r²SCAN+D3(BJ) predicts that NbRh2Cu (space group Fm-3m) has a D(E) averaged from about 0.2 eV below to about 0.2 eV above E_F of 0.254 states/eV per atom and an avg. Fermi velocity v_F of 4.827 10⁵ m/s.
r²SCAN predicts that BaAgO2 (space group Cmmm) has a D(E) averaged from about 0.2 eV below to about 0.2 eV above E_F of 0.436 states/eV per atom.